Simulation summary

Task: estimate the HSE06 result for monoclinic Rb2Cu2PaSe4 (rubidium copper protactinium selenide) in C2/m, #12.
Answer: computed least direct gap 1.68 eV

Task: estimate the r2SCAN result for monoclinic intermetallic PdAu3Ga3 in C2/m, #12.
Answer: width of hyperbolic range 0.00 eV and mean interband ε2 from 800 to 2500 nm 51